First-principles data

crystal; symmetry; case; functional; remark; net magnetic moment [μB per atom]; experiment
MnSe; P6_3/mmc; -; DFT (PBE); not the ground state; 2.07; -
CdMnCl4; P2/m; two-dimensional crystal, 1 layer; DFT (LDA); -; 0.83; -
MnFeSe2; P-4m2; -; rev-vdW-DF2; -; 0.76; -
Fe3Ni2(0001) surface; R-3m; 8.2 Å film; DFT (LDA); -; 1.97; -
NiCu; P4/nmm; (001) surface, 21.1 Å film; DFT (PBEsol); -; 0.19; -
Fe; -; (111) film, about 8 Å thick, with Ag for the outermost Fe; DFT (LDA); -; 2.09; -
HfVS4; P2/m; -; DFT (r2SCAN); -; 0.17; -
AlFe3Co2Ni2; I4mm; -; revPBE; -; 1.55; -
MnTe2; -; thin film exposing the (001) face, about 8 Å thick; DFT (PBE); -; 1.02; -
MnCo2Ni(110) surface; Pmm2; 6.1 Å film; r2SCAN+rVV10; -; 2.04; -
scacchite (MnCl2); R-3m; two-dimensional crystal, 1 layer; DFT (PBEsol); not the ground state; 1.67; -
B2 CoTi(110) surface; Pm-3m; 6.3 Å film; DFT (r2SCAN); doubtful; 0.12; -
Fe2B; I4/mcm; -; DFT (PBEsol); -; 1.09; saturation moment per atom = 1.27 μB (extrapolated to 0 K)
CoAg(11-20) surface; R-3m; 6.7 Å film; DFT (PBEsol); -; 0.86; -
NiV2O6; C2/m; two-dimensional crystal, 2 layers; DFT (LDA); -; 0.22; -
CoCrS2Br2; Pmm2; two-dimensional crystal, 2 layers; rev-vdW-DF2; -; 0.50; -